When As4S6 [Fd-3m] is calculated with r²SCAN+rVV10, the signed distance to the hull of all other phases (positive above) is 102 meV per atom.

We ran r²SCAN+rVV10 on the Mg8CuAg7Sb8(001) surface [C2] and found that its E_surf is 0.66 J m-2.

We ran DFT (r2SCAN) on Fe5Ni3 [Cmmm] and found that its E_f is -0.05 eV atom⁻¹.

When ZnTaNbO6 [P1] is calculated with hybrid DFT (HSE06), the E_f is -2.51 eV atom⁻¹.